Computed values

According to HSE06, Cu on Zn's site next to F on O's site in wurtzite ZnO (space group P63mc) (in its lowest form at each charge) (remark: it may have changed its form; not checked against measurements) has a change in defect formation energy at -2% biaxial strain in the (001) plane for charge state 0 of 91 meV.

According to PBEsol, interstitial H at the Σ5 (310)[001] symmetric tilt grain boundary in bcc Mo (0.31 nm² of GB area per H atom, stretched perpendicular to the GB plane at 0 K, in-plane lattice parameters fixed, bicrystal of 52 sites, 5.2 Å minimum width, GBs 13 Å apart, strain measured from the undoped bicrystal length, tension taken as positive) (remark: not fully relaxed) has a normal stress σ at a strain of 13.5% of 15.9 GPa and a normal stress σ at a strain of 15% of 18.4 GPa.

At the r2SCAN+rVV10 level, a Si atom (bonded to 2 F, and to 2 Ir of the surface) of intact adsorbed SiF2 on pristine iridium (111) substrate (at a coverage of 0.98/nm²) shows a Si–F bond length of 1.59 Å, a d(Si–Ir_surf) of 2.33 Å and a height along the surface normal, measured from the adsorbate-free slab's topmost heavy atom of 2.0 Å.

At the HSE06 ΔSCF on r2SCAN geometries level, an O atom (neighbours Ga at 1.87 Å (which has 4 O), Ga at 1.95 Å (5 O), In at 2.16 Å (5 O), Zn at 2.24 Å (6 O)) in amorphous In-Ga-Zn oxide (In:Ga:Zn = 2:2:1) (defect-free, quenched sample 3) (remark: not checked against measurements; a learned potential made the glass) shows an O 1s core-level shift (CLS) from the mean O binding energy in the pristine film of 0.62 eV.

According to B2GP-PLYP-D3(BJ)//ωB97X-D3(BJ), the gas-phase EI fragmentation pathway SeO2F + e⁻ → SeO2 + F⁺ + 2e⁻ (remark: not checked against measurements) has a thermochemical threshold at 0 K of 18.97 eV.

At the CCSD(T)//ωB97X-D3(BJ) level, dissociative ionization of gaseous Zn(OH) to Zn + OH⁺ + 2 e⁻ by electron impact (remark: not checked against measurements) shows a thermochemical threshold at 0 K of 14.76 eV.

According to ωB97M-V/SMD//B3LYP-D4, the aqueous cleavage of the Si-O bond of SiF-O at a corner of the cage Si4O6, whose other corners bear H (a cluster model of SiO2) by acid hydrolysis with H3O⁺ (associative attack at 1 molar etchant, with 3 more water molecules included explicitly) (remark: this method missed its lab check; probably too high, as the hydronium must stay beside the bond) has a gas-phase ΔE_el part of the activation Gibbs energy at 25 °C of 10.3 kJ/mol, an implicit-solvent correction to the activation free energy at 25 °C of -14.3 kJ/mol, a zero-point correction to the Gibbs free energy barrier at 25 °C of 9.4 kJ/mol, a thermal enthalpy part of the Gibbs energy barrier at 25 °C of -3.3 kJ/mol and an entropic contribution (−TΔS‡) to the Gibbs free energy of activation at 25 °C of 61.7 kJ/mol.

At the PBEsol level, the Σ5 (210)[001] symmetric tilt grain boundary in rock-salt TiC (remark: not checked against measurements) shows a W_sep (work of separation) of 3.85 J m-2.

According to ωB97M-V without VV10//ωB97X-D3(BJ), gaseous Mn(EtCp) (name: (ethylcyclopentadienyl)manganese) has a μ of 0.53 D.

According to PBEsol, hexagonal cobalt metal (space group P63/mmc, No. 194) (compression ∥ [0001], all other σ_ij = 0) has a minimum Christoffel stiffness over all directions and polarizations (14% strain in compression) of 21.0 GPa.

According to ωB97M-V//ωB97X-D3(BJ), gaseous IrFCl (name: chlorofluoroiridium) has an Ir 5d character of the orbital vacated on vertical ionization of 48 %, an Ir 6s character of the orbital vacated on vertical ionization of 46 % and an RMS radius of the orbital vacated by vertical ionization of 1.4 Å.

At the HSE06 on r2SCAN geometries level, an O atom (bonded to 1 In, 1 Ga and 1 Zn; 3.87 Å from the defect) at interstitial H (charge +1; as a hydroxyl; nearest metals Ga at 2.5 Å, Zn at 2.6 Å, Zn at 2.7 Å, In at 2.7 Å and Zn at 3.1 Å) in amorphous InGaZnO4 (remark: such values missed their lab check; a learned potential made the glass) shows a ¹⁷O NMR quadrupolar coupling parameter C_Q of 5.08 MHz.

At the r²SCAN level, arsenic incorporated on the silicon sublattice in beta-trisilicon tetranitride (space group P63/m, No. 176) (spin state with total moment 0 μB for defect charge +1 and 1 μB for defect charge 0) (remark: one charge is never the lowest (negative U); such values missed their lab check) shows a free-to-bound emission linewidth at 0 K (electron capture in charge state +1) of 0.58 eV and a photoluminescence linewidth at 0 K for recombination of a valence-band hole with the defect in charge state 0 of 0.68 eV.

At the r2SCAN + Landauer transport level, O at the asymmetric 31° grain boundary (-5 -3 4)/(-3 2 1) in θ-CuAl2 (lowest-energy configuration found, 5.44 solute atoms/nm²) (remark: this method missed its lab check on pure metals' clean boundaries; the solute changed the boundary's structure) shows a change in specific resistance relative to the clean grain boundary of 0.473 fΩ m², an area-normalized resistance of 1.47 fΩ m², an average reflection probability R for electrons incident from the (-5 -3 4) grain of 58.9 %, an average reflection probability R for electrons incident from the (-3 2 1) grain of 57.6 % and a conductance per area from the Landauer formula of 0.3956 ×10¹⁵ S/m².

At the HSE06 level, Mn on Si's site in zinc-blende SiGe (space group F-43m) (an ordered alloy, net spin 2 μB at charge +1 and 3 μB at charge 0) (remark: may be a broken-symmetry spin state; such values missed their lab check) shows a reorganisation energy λ for q = +1, starting at the q = 0 equilibrium geometry of 0.09 eV, a HR factor, q = +1, starting at the q = 0 geometry of 5.3, an effective vibrational quantum ħΩ at charge +1 along the generalized coordinate Q between charge states +1 and 0 of 16 meV, a reorganisation energy λ for q = 0, starting at the q = +1 equilibrium geometry of 0.06 eV, a HR factor, q = 0, starting at the q = +1 geometry of 3.6 and an effective vibrational quantum ħΩ at charge 0 along the generalized coordinate Q between charge states +1 and 0 of 17 meV.

According to r2SCAN+rVV10//rev-vdW-DF2, Ta(HN(CH3)2)(N(CH3)2)4(NH) adsorbed on N-terminated ε-TaN(10-11) (remark: the same calculation in rev-vdW-DF2 missed its lab check) has a formation energy referenced to solid Ta and gas-phase CH4, NH3 and H2 of 5.68 eV.

At the scalar-relativistic r2SCAN level, an isolated neutral Ca–Au atom pair (lowest-energy spin-unrestricted solution found) shows a twice the total spin projection (2S_z) at 2.2 Å of 1.

At the rev-vdW-DF2 level, adsorbed CH3CHCHC on Al/Ir-terminated IrAl(110) shows a net charge of the adsorbed species by Bader analysis of -0.95 e, an adsorption-induced work function change at a coverage of one adsorbate per 1.02 nm² of -0.65 eV and a harmonic ν_max of the adsorbate of 3012 cm⁻¹.

At the r2SCAN ΔSCF on r2SCAN+rVV10 geometries level, a surface Ti atom (bonded to 5 N, and to O of the adsorbate; 0.2 Å above the adsorbate-free surface's top heavy atom) beside intact adsorbed acetone on pristine TiN(100) (at a coverage of 0.86/nm²) (remark: its lab check passed, but had no case like this; its calibration, in a metal, may not carry over) shows a Ti 2p3/2 BE (vs. E_F, one-point calibration to experiment) of 455.52 eV.

According to DD-RSH-CAM, tantalum incorporated on the aluminum sublattice in monoclinic InAl7N8 (space group Cm, No. 8) (ordered compound, not a random alloy, Wyckoff site 4b, 4 × N at d_avg = 1.90 Å) (remark: spin-orbit coupling matters here, and is left out; less sure for a partly filled d or f shell) has a (2+/+) thermodynamic transition level above the valence band edge of 3.63 eV, a (2+/+) thermodynamic transition level below the conduction band edge of 1.59 eV, a (+/0) thermodynamic transition level above the valence band edge of 4.34 eV and a (+/0) thermodynamic transition level below the conduction band edge of 0.89 eV.

At the r2SCAN+rVV10 level, the band of the O-H stretch of OH bonded to Hf (one mode per cell) at the reacting site before the step O-H* + Hf(OMe)4 → O-Hf(OMe)3* + MeOH on hydroxylated m-HfO2(-111) with 2.3 terminal and 2.3 bridging OH groups per nm² (1.3 nm² surface cell) (remark: not checked against measurements) shows a per-cell infrared absorption intensity for light polarized normal to the surface of 13 km/mol.

At the HSE06 level, extra H atom at an interstitial site near the amorphous Al2O3/amorphous InGaZn4O7 interface (z = 0.8 Å into a-Al2O3 (z = 0 at interface 1), nearest bonded atoms 1 O at q = +1 and 1 Ga at q = -1) (remark: one site in one model) shows a total spin magnetic moment (q = -1) of 0.00 Bohr magnetons, a nearest-neighbor distance of the H atom, to Ga, charge state -1 of 1.539 Å and an IAO partial charge on H (charge state -1) of -0.18 e.

According to detailed balance with unit sticking on r2SCAN+rVV10//rev-vdW-DF2, CO adsorbed on Ni-terminated δ-Ni2Si(100) (axes b < a < c) (remark: the same calculation in rev-vdW-DF2 missed its lab check on binding energies) has a lg(k_des/s⁻¹) at T = 200 °C of -5.1, a lg(k_des/s⁻¹) at T = 300 °C of -1.6 and a lg(k_des/s⁻¹) at T = 400 °C of 0.9.

At the LAK on r2SCAN geometries level, an In atom (bonded to 5 O; 3.10 Å from the defect) at interstitial H (charge -1; as a hydroxyl; nearest metals In at 2.6 Å, Zn at 2.6 Å, In at 2.7 Å, Zn at 2.7 Å and In at 2.8 Å) in amorphous oxide with a metal composition of In:Ga:Zn = 5:1:6 (remark: such values missed their lab check, which had only other elements; a learned potential made the glass; the structure isn't a minimum in HSE06; it may ionize in a larger cell; metals trap two of the electrons, and in HSE06 such forms are almost never as stable as charge +1) shows a quadrupole coupling constant C_Q of ¹¹⁵In of 172 MHz.

At the DD-PBE0 on r2SCAN geometries level, an extra Ga atom in hydrogenated amorphous silicon carbonitride (SiCN:H) with 21% H (charge +3, Fermi level at mid-gap, mean over cells' lowest sites) (remark: not checked against measurements; the glass is a bond-switching model; the guest binds to a flaw of the glass in some cells; the glass settled further in some cells) shows an E_sol (ref. free Ga atom) of -0.34 eV.

At the harmonic transition-state theory on rev-vdW-DF2 level, the reaction RuCp(CO)2* → Ru(CO)2* + (Cp)* on Ru(0001) (remark: this method missed its lab check on barriers; a much lower path may exist; DFT didn't follow the whole path) shows a 200 °C forward rate constant, log10(k/s⁻¹) of 1.7, a 300 °C forward rate constant, log10(k/s⁻¹) of 3.8, a 400 °C forward rate constant, log10(k/s⁻¹) of 5.3 and a log10 k_b (s⁻¹ per site, unit coverages) at 300 °C of 2.0.

According to r²SCAN, a Ga atom (bonded to 4 O; 2.76 Å from the defect) at an O vacancy holding two H (charge +2; as one H on metal and a hydroxyl; the missing O was bonded to 3 Ga; nearest metals Ga at 1.8 Å, Ga at 1.9 Å, Ga at 2.2 Å, Ga at 2.8 Å and Ga at 2.9 Å) in amorphous form of Ga2O3 (remark: such values missed their lab check; a learned potential made the glass; the sign means little, as η is near 1) has a gallium-71 quadrupolar coupling C_Q of 22.4 MHz and an electric-field-gradient (EFG) asymmetry η of 0.90.

According to PBE0-D3(BJ)//ωB97X-D3(BJ), the gas-phase dissociation InCl2(Me-amd) → InCl(Me-amd) + Cl (Me-amd: N,N'-dimethylacetamidinato) (remark: not checked against measurements) has a bond dissociation energy at 0 K of 3.99 eV.

According to BEEF-vdW on rescaled rev-vdW-DF2 geometries, the NiSi(111) slab with one Nb atom substituted at the Ni site 1.7 Å below its Ni/Si-terminated surface (unit cell with b < a < c) (remark: the same calculation in rev-vdW-DF2 missed its lab check on pure metals; metastable, as a structure with a displaced host atom lies lower) has a ΔE for host + Nb(s) → host with Nb replacing one Ni + Ni(s, ferromagnetic) of 1.22 eV and a segregation energy ΔE_seg referenced to a like site 4.0 Å beneath the surface (negative values favour this site) of -0.31 eV.

At the r²SCAN level, a Zn atom (bonded to 5 O; 3.67 Å from the defect) at interstitial H (charge -1; as H on metal; nearest metals In at 1.8 Å, In at 1.9 Å, Ga at 2.8 Å, In at 3.4 Å and Ga at 3.5 Å) in amorphous oxide with a metal composition of In:Ga:Zn = 2:1:1 (remark: such values missed their lab check; a learned potential made the glass; usually not the lowest form at this charge) shows a ⁶⁷Zn quadrupole coupling constant (C_Q) of -38.4 MHz and an electric-field-gradient (EFG) asymmetry η of 0.60.

According to rev-vdW-DF2, atomic N adsorbed on bare Rh(111) (coverage 1.01 per nm²) has a min. d(N–Rh), adsorbate N to surface Rh of 1.89 Å.

According to PW6B95-D3(BJ)//ωB97X-D3(BJ), the reaction of NbCl5 with CH3OH to form Nb(CH3O)Cl4 and HCl in the gas phase (remark: the same calculation in ωB97M-V missed its lab check on transition metals' reaction enthalpies) has a Δ_rH(298 K) of -35.9 kJ/mol.